First-principles data

* the reaction Al(CH3)3* + CuI* → Al(CH3)3I* + Cu* on Al/Cu-terminated θ-CuAl2(101): harmonic transition-state theory on r²SCAN+rVV10//rev-vdW-DF2 (remark: the same calculation in rev-vdW-DF2 missed its lab check on barriers; the surface itself rearranges; no saddle was found on the path; further bonds break past the saddle) log10 of the forward rate constant in s⁻¹ at 200 °C, per site at unit coverages 8.6, log10 of the forward rate constant in s⁻¹ at 300 °C, per site at unit coverages 9.5, log10 of the forward rate constant in s⁻¹ at 400 °C, per site at unit coverages 10.2, log10 kb (s⁻¹ per site, unit coverages) at 300 °C 13.1
* bond-breaking step H₂O* → OH* + hydrogen adatom on ruthenium (0001) with a preadsorbed CH₃ density of 6.9 nm⁻², slab cell with a surface area of 1.02 nm²: harmonic transition-state theory on RPBE//rev-vdW-DF2 (remark: the reactant is unbound in this method, so this means little) log₁₀ of the forward rate constant kf (s⁻¹) at 200 °C 7.7, log₁₀ of the forward rate constant kf (s⁻¹) at 300 °C 8.5, log₁₀ of the forward rate constant kf (s⁻¹) at 400 °C 9.1
* ALD surface step HI* + F* → HF* + I* on Mo(110) with 10.7 nm⁻² of preadsorbed F, slab cell with a surface area of 1.12 nm²: harmonic transition-state theory on r²SCAN+rVV10//rev-vdW-DF2 (remark: the same calculation in rev-vdW-DF2 missed its lab check on clean surfaces' barriers; an adsorbed state may be short-lived; the layer rearranges into a higher form than its reference, and a lower one may exist; the layer has a lower arrangement that the search missed) log10 of the forward rate constant in s⁻¹ at 200 °C, per site at unit coverages 10.4, log10 of the forward rate constant in s⁻¹ at 300 °C, per site at unit coverages 10.8, log10 of the forward rate constant in s⁻¹ at 400 °C, per site at unit coverages 11.0, log10 kb (s⁻¹ per site, unit coverages) at 300 °C 2.5
* dissociation of adsorbed CH₂NH to adsorbed CH₂ and NH on Si-terminated HfSi(210) (lattice constants b < c < a): harmonic transition-state theory on optB88-vdW//rev-vdW-DF2 (remark: the same calculation in rev-vdW-DF2 missed its lab check on barriers) log₁₀ of the forward rate constant kf (s⁻¹) at 200 °C 1.5, log₁₀ of the forward rate constant kf (s⁻¹) at 300 °C 3.7, log₁₀ of the forward rate constant kf (s⁻¹) at 400 °C 5.2, log10 kb (s⁻¹ per site, unit coverages) at 300 °C -7.0, log10 of the fraction of gas-phase collisions with the surface that lead to reaction at 300 °C 0.0